DFT results

## tetragonal perovskite SrHfO3, Hf-site Na (NaHf), 1 of 6 replaced
HSE results
calculated widest gap near the Fermi level: 3.056 eV
calculated gap between filled and empty levels: 0.000 eV
measured: undoped SrHfO3 (cubic perovskite, Pm-3m): band gap 6.1 eV